monoclinic As4BaGe4Sr (space group P2/m) by hybrid DFT (HSE06) (remark: doubtful: the k-mesh, or the interpolation on it, may be too coarse) -> computed E_gap 0.17 eV
tetragonal CuMgY2 (space group P4/mmm) by MACE-MPA-0 (machine-learned potential) -> frequency of the lowest Γ-point optical mode (negative values denote imaginary frequencies) 87.44 cm^-1
rhombohedral AsCu3SSe3 (space group R3m) by hybrid DFT (HSE06) -> E_f -0.23 eV atom⁻¹
rhombohedral AlAs3In3P (space group R3m) by DFT-PBEsol -> computed E_gap 0.25 eV
tetragonal CoFe2Ge (space group P4/mmm), -0.5% isotropic strain within the (100) plane by DFT (r2SCAN) -> volume per atom 12.2 Å^3/atom
orthorhombic AsCa2MgP (space group Cmc21) by PET-OMat-S (machine-learned potential) -> frequency of the lowest Γ-point optical mode (negative values denote imaginary frequencies) 91.98 cm^-1
tetragonal Al3As2P (space group I-4m2) by DFT-PBEsol -> B0 77 GPa
monoclinic BrClI4Lu2 (space group Pm) by HSE06+D3(BJ) -> volume per atom 33.3 Å^3/atom